First-principles data

Q: What does r2SCAN+rVV10 give for the reaction P-O + CH3OH → P-OCH3 + H-O of one molecule with one P-O bond in Si28B6P4O75 model of BPSG with three B and two P for every 14 Si (at one 1.56 Å bond picked for a low transition state, with the attacked P bonded to 4 O, and the leaving O to 1 P and 1 Si at an angle of 147° to the bond, before the molecule comes) (remark: the glass is a bond-switching model)?
A: The partial charge of the attacked phosphorus from Bader analysis is 3.77 e and the partial charge (Bader) on the leaving O is -1.61 e.

Q: What does RPBE//rev-vdW-DF2 give for the reaction Ti(CH3CH(CH3)O)4* → Ti(CH3CH(CH2)O)(CH3CH(CH3)O)3* + H* on Si/Ti-terminated C54-TiSi2(131) (axes a < b < c)?
A: The activation energy (Ea) relative to the adsorbed reactant state is 1.80 eV and the transition-state energy relative to the gas-phase reactant is 0.75 eV.

Q: What does rev-vdW-DF2 give for HfCpCl3 adsorbed on Si-terminated HfSi(210) (axes b < c < a)?
A: The ΔZPE of adsorption is 0.03 eV, the net Bader charge of the adsorbate is -0.58 e, the work function change upon adsorption at one adsorbate per 1.07 nm² is -0.20 eV and the highest-frequency harmonic mode of the adsorbate is 3161 cm⁻¹.

Q: What does DFT (r2SCAN) give for a Zn atom (bonded to 5 O; 2.75 Å from the defect) at interstitial H (charge -1; as H on metal; nearest metals In at 1.8 Å, Ga at 2.5 Å, Zn at 2.7 Å, In at 3.0 Å and Ga at 3.1 Å) in a-InGaZnO (In:Ga:Zn = 3:2:1) (remark: not checked against measurements; a learned potential made the glass; usually not the lowest form at this charge; without the cell's charged background, about 0.2 eV higher per unit of positive charge; with the core hole its sign may differ)?
A: The Zn 1s XPS binding energy shift (initial-state approximation) referenced to the mean of all Zn sites in the defect-free film is -0.22 eV and the change in the atom's initial-state Zn 1s binding energy on introducing the defect is -0.21 eV.

Q: What does TASK give for an As dangling bond (backed by two Ga and one As) with added F near the interface of Al2O3 on As-terminated GaAs(001) (1.2 Å from interface 2 on the GaAs side, bottom As-terminated GaAs(001) surface in contact with Al2O3) (remark: one site in one model; one charge is only metastable; a lower structure may be missing; the passivant doesn't stay bonded at the defect; the defect moves or rebonds away from this site; its depth differs with its charge; the same calculation in HSE06 missed its lab check)?
A: The E(-1/-2) − EV, with EV of GaAs is -0.34 eV.

Task: estimate the BEEF-vdW on rev-vdW-DF2 geometries result for an ordered monolayer of the alcohol C10H5F17O (R-OH → RO* + ½ H2, R = 1H,1H,2H,2H-perfluorodecyl) on adsorbate-free Ta(110) surface (remark: not checked against measurements; a small difference, which magnifies errors).
Answer: energy change per molecule added on taking the packing density from 2.61 to 3.26 per nm² (negative if energy is released) -3.3 eV and energy change per molecule added on taking the packing density from 3.26 to 3.72 per nm² (negative if energy is released) -1.4 eV

Task: estimate the PBEsol on HSE06 geometries result for the point defect Ru(Zr) in baddeleyite (ZrO2) (charge +2, spin 1, about C1 symmetry, nucleus: O with 1 Ru at 2.11 Å, 3 Zr at 2.22 to 2.32 Å and 2 O at 2.38 to 2.40 Å, 2.11 Å from the atom with the most spin) (remark: the ground state is unsure).
Answer: ¹⁷O A_iso 0.15 MHz, ¹⁷O anisotropic HFCC A_aniso (A∥ = A_iso + 2A_aniso) 2.56 MHz, ¹⁷O CQ -6.09 MHz and ∫(ρ↑ − ρ↓) dV over the atom's Voronoi cell -0.003 electrons

Task: estimate the HSE06 on r2SCAN geometries result for interstitial O at the core of the basal 90° Shockley partial dislocation with Si core atoms in hexagonal SiC (space group P6_3mc) (4H polytype, Burgers vector 1/3⟨1-100⟩, line along ⟨11-20⟩, glide plane (0001), core structure: glide set, with the double-period reconstruction, one defect per 12.3 Å of line) (remark: the same calculation in r2SCAN missed its lab check in Si).
Answer: binding energy to the dislocation (positive = attractive) at a Fermi level 0.6 eV above the VBM 4.08 eV and binding energy to the dislocation (positive = attractive) at a Fermi level 2.91 eV above the VBM 2.49 eV

Task: estimate the DFT (r2SCAN) result for cubic ZrN (space group Fm-3m) (sheared along [100] on (001), cell otherwise free to relax).
Answer: normal strain εn across the shear plane at γ = 35% 10.3 %

Q: What does detailed balance with unit sticking on optB88-vdW//rev-vdW-DF2 give for CHCOH adsorbed on Rh(100) (remark: the same calculation in rev-vdW-DF2 missed its lab check on binding energies)?
A: The lg(k_des/s⁻¹) at T = 200 °C is -22.5, the lg(k_des/s⁻¹) at T = 300 °C is -15.5 and the lg(k_des/s⁻¹) at T = 400 °C is -10.5.

Task: estimate the DFT (r2SCAN) result for Al on Si's site next to interstitial H in α-quartz SiO2 (space group P3221) (net spin 1 μB at charge +1 and 0 μB at charge 0) (remark: one charge would lose its carrier to a band; depends on the cell's size; from an extrapolated curve; such values missed their lab check).
Answer: reorganization energy in charge state +1, from the optimized geometry of charge state 0 0.43 eV and Huang–Rhys factor in charge state +1, starting from the geometry of charge state 0 7.0

Task: estimate the rev-vdW-DF2//r2SCAN+rVV10 result for the reaction OH(surface) + 1/2 Br2(g) → Br(surface) + 1/2 O2(g) + 1/2 H2(g) on rutile SnO2(110) hydroxylated with 4.7 terminal + 4.7 bridging OH nm⁻², with 9.3 OH nm⁻² exchanged for Br (1.29 nm² surface cell) (remark: not checked against measurements; sensitive to the slab's thickness).
Answer: ΔEr averaged over coverage from 0 to this value 2.08 eV

Q: What does r2SCAN on r2SCAN+rVV10 geometries give for a Cl atom (bonded to Hf of the surface) of reacted HCl (split into Cl (on Hf) and H (on O)) on HfO2 (amorphous, bare surface) (surface coverage 0.84 nm⁻²) (remark: one small patch, and a learned potential made the glass; other products may be lower)?
A: The Cl Bader charge (ground state) is -0.67 e, the final-state Bader charge of Cl, including the core-hole charge is 0.08 e and the number of electrons gained by the adsorbate on core-hole formation from Bader analysis, which overestimates the charge transfer is 0.25.

Task: estimate the PBE0-D3(BJ)/SMD//B3LYP-D4 with no outer waters and a literature proton hydration energy result for the deprotonation of [Ce(C6H5O7)(H2O)6] in water to give [Ce(C6H5O7)(OH)(H2O)4]⁻, H2O and H⁺ (ligand, in any protonation state: citrate) (remark: the same calculation in ωB97M-V/SMD missed its lab check; the method's mean absolute error on like measurements is 4.1 log units).
Answer: pK_a at 25 °C 12.0

Task: estimate the r2SCAN + harmonic transition-state theory result for a Si dangling bond back-bonded to two C and one O near the SiO2/3C-SiC(001) interface (0.7 Å into the 3C-SiC from interface 1, total charge 0, reaction: Si• + H2 → Si-H + H) (remark: one path at one site in one model; only H's modes are counted; no tunnelling; the same calculation in HSE06 missed its lab check).
Answer: H/D KIE for the forward step at 125 °C 4.0 and H/D KIE for the forward step at 400 °C 2.6

Q: What does DFT-PBEsol give for randomly placed Pd atoms on Al sites in Al (space group Fm-3m) (12.0 per 100 lattice sites)?
A: The r.m.s. atomic displacement √⟨u²⟩ relative to the lattice sites is 0.09 Å and the largest eigenvalue of the strain tensor relative to the volume-matched perfect crystal, in any cell, accurate to within 2 points is 0.7 %.